{"compound": "Al₂In₆N₇Sb", "space_group": "Cm", "method": "r²SCAN", "remark": "doubtful", "density of states within about 0.4 eV of the Fermi level [states/eV per atom]": 0.085}
{"compound": "Sn₃Ti₅", "space_group": "P6₃/mcm", "system": "ε_biax = +1.2% in the (0001) plane", "method": "PW91", "density of states within about 0.4 eV of the Fermi level [states/eV per atom]": 0.978}
{"compound": "Co₆Ge₅SiTi", "space_group": "P6mm", "system": "at 15 GPa", "method": "LDA (VWN)", "density of states within about 0.4 eV of the Fermi level [states/eV per atom]": 0.710, "largest spin moment on one atom [μB]": 0.000}
{"compound": "MoReS₄", "space_group": "P3̄m1", "system": "at 4 GPa", "method": "PBE", "density of states within about 0.4 eV of the Fermi level [states/eV per atom]": 0.424}
{"compound": "Fe₃MgSe₄", "space_group": "P4̄m2", "system": "NSP calculation", "method": "LDA", "density of states within about 0.4 eV of the Fermi level [states/eV per atom]": 1.069}
{"compound": "SiZr2NbO8", "space_group": "P-4m2", "method": "PBE", "density of states within about 0.4 eV of the Fermi level [states/eV per atom]": 0.222}
{"compound": "Mo2CrN3", "space_group": "Cmc21", "system": "+2.4% biaxial strain in the (001) plane, other dimensions held", "method": "AM05", "density of states within about 0.4 eV of the Fermi level [states/eV per atom]": 0.670}
{"compound": "Co₂NiRuSi₈", "space_group": "Cm", "system": "at 12 GPa", "method": "optB88-vdW", "density of states within about 0.4 eV of the Fermi level [states/eV per atom]": 0.336}
{"compound": "AlB₁₂C₂", "space_group": "R3̄m", "method": "r²SCAN", "density of states within about 0.4 eV of the Fermi level [states/eV per atom]": 0.131}
{"compound": "Fe₂PdRu", "space_group": "P4/mmm", "system": "uniaxially strained by -0.8% along [100]", "method": "PBEsol", "remark": "doubtful", "density of states within about 0.4 eV of the Fermi level [states/eV per atom]": 1.264, "largest spin moment on one atom [μB]": 2.822, "energy relative to the unstrained cell [meV/atom]": 0.232, "uniaxial stress, positive in tension [GPa]": -0.626}
{"compound": "Te₃Tl₅", "space_group": "I4/mcm", "method": "PBEsol", "density of states within about 0.4 eV of the Fermi level [states/eV per atom]": 0.322}
{"compound": "Pt10HgPbSi2", "space_group": "Pmmm", "method": "PBEsol", "density of states within about 0.4 eV of the Fermi level [states/eV per atom]": 0.434}
{"compound": "HfN₆Ti₄Zr", "space_group": "C2/m", "system": "uniaxially strained by +0.8% along [001]", "method": "PBEsol", "density of states within about 0.4 eV of the Fermi level [states/eV per atom]": 0.370, "energy relative to the unstrained cell [meV/atom]": 0.847, "uniaxial stress, positive in tension [GPa]": 3.284}
{"compound": "Ge₃SiTi₂", "space_group": "C222", "system": "ε_biax = +2% in the (001) plane", "method": "PBEsol", "remark": "doubtful: the average over energy may be far from the value at the Fermi level itself, and can even change the other way", "density of states within about 0.4 eV of the Fermi level [states/eV per atom]": 0.364}
{"compound": "Mo2CoNiP2", "space_group": "P-62m", "system": "-0.5% biaxial strain in the (0001) plane", "method": "PBE", "density of states within about 0.4 eV of the Fermi level [states/eV per atom]": 0.613, "energy relative to the unstrained cell [meV/atom]": 0.905, "mean in-plane stress, positive in tension [GPa]": -2.250}
{"compound": "Al₃C₄Hf₂", "space_group": "P6₃/mmc", "system": "shear strain of +5.4% between the [0001] and [11̄00] directions", "method": "r²SCAN", "density of states within about 0.4 eV of the Fermi level [states/eV per atom]": 0.096, "energy relative to the unstrained cell [meV/atom]": 19.21, "shear stress [GPa]": 9.765}